| Formula | Symmetry | Method | Bond length of adsorbed CO [angstrom] |
|---|---|---|---|
| F6PdSn(01-12) surface | R-3, no. 148 | DFT-r2SCAN | 1.125 |
| F6Mg2Pd(100) surface | P42/mnm, no. 136 | DFT-r2SCAN | 1.134 |